{"compound": "ScAl3N4", "space_group": "Cm", "system": "interstitial Cd", "method": "r2SCAN", "remark": "with the framework broken", "binding energy of one added Cd atom [eV]": -7.82}
{"compound": "Sc4C3", "space_group": "I-43d", "system": "interstitial Cd", "method": "r2SCAN", "remark": "with the framework broken", "binding energy of one added Cd atom [eV]": -6.64}